First-principles data

Bi$_{2}$PbTiO$_{6}$ (#25) by MACE-MPA-0 (machine-learned potential) → atomic volume 18.6 Å3/atom
GdNd$_{8}$Ir$_{6}$ (#148) by PBE+U → atomic volume 25.8 Å3/atom
YInN$_{2}$ (#123), +1% [110] uniaxial strain by PBE → atomic volume 14.0 Å3/atom
orthorhombic Ca$_{2}$Si, -3% [010] uniaxial strain by LDA (VWN) → calculated VBM–CBM gap 0.32 eV; vs lab value: unstrained Ca2Si (Pnma): band gap = 0.9 eV (298 K, from conductivity slope or optical absorption edge, not stated which)